Simulation summary

* isolated Te⁰–Os⁰ atom pair, lowest electronic state found, relative to the separated-atom limit: scalar-relativistic r2SCAN (remark: not checked against measurements) E$_{int}$ at R = 0.9 Å 491.8 eV, E$_{int}$ at R = 1 Å 312.2 eV, E$_{int}$ at R = 1.1 Å 200.8 eV
* gas-phase reaction AlMeCl2(C2H4) → AlMeCl2 + C2H4: a collision-limit estimate on ωB97M(2)//PBE0-D3(BJ) (remark: not checked against measurements) upper limit of log10 k∞ (k∞ in s⁻¹) at 200 °C 12.5
* aqueous half-reaction [Cr(OH)(H2O)5]²⁺ + H⁺ + e⁻ ⇌ [Cr(H2O)6]²⁺: ωB97M-V/SMD//B3LYP-D4 with no outer waters (remark: this method missed its lab check; the method's mean absolute error on like measurements is 0.49 V) standard redox potential (vs. SHE) 0.22 V
* dimerized Si(100)-(2×1) surface saturated with one H atom per dimer atom, acetic acid adsorbed, 1.18 nm² periodic slab model: transition-state theory on ωB97M-V//r2SCAN+rVV10 (remark: not checked against measurements) log10[k$_{des}$,mol (s⁻¹)] at 150 °C 12.0, log10[k$_{des}$,mol (s⁻¹)] at 250 °C 12.7
* Ga-O bond-breaking step in the aqueous H$_3$PO$_4$ etching of In, Ga, Zn or Sn oxide (e.g. IGZO or ITO, modeled by the Ga(OH)$_2$(H$_2$O)-OIn(OH)$_2$(H$_2$O) cluster), 3 extra explicit H2O, [etchant] = 1 M, incoming ligand coordinates to the metal first: PBE0-D3(BJ)/SMD//B3LYP-D4 (remark: this method missed its lab check; the metal has fewer neighbors than in many solids, so may react far more easily than its film; the metal may hold too few waters; ωB97M-V's barriers on metals are below measured ones; forms with a further bridge, which can be much lower, were left out) activation free energy at 25 °C (largest rise from the reactants or any earlier minimum) 51.1 kJ/mol, log10 of the Eyring rate constant per bond (s⁻¹) at 25 °C and 1 M etchant 3.8
* Mo(OH) adsorbed on Si-terminated Mo3Si(110): r2SCAN+rVV10//rev-vdW-DF2 (remark: the same calculation in rev-vdW-DF2 missed its lab check) formation energy (reference species: Mo(s), H$_2$O(g), H$_2$(g)) -0.13 eV
* HO$_2$⁻-mediated Ge–Ge bond oxidation of the Ge model cluster Ge(GeH$_3$)$_3$–GeH$_3$ in water, explicit solvation by 3 extra waters, 1 molar etchant, oxidation in more than one elementary step: ωB97M-V/SMD//B3LYP-D4 (remark: this method missed its lab check; no saddle was found, so a constrained structure stands in for it) electronic energy of the first transition state relative to the separated reactants (Ge-O forms and Ge-Ge breaks) 14.0 kJ/mol
* GaCl$_3$ adsorbate on a clean TiO$_2$(101) substrate (anatase phase), molecular adsorption, coverage 0.86 nm⁻²: RPBE-D3//r2SCAN+rVV10 (remark: not checked against measurements; counts from the monomer, though the vapour can be largely dimers) ΔE$_{ads}$ (negative means binding) -1.76 eV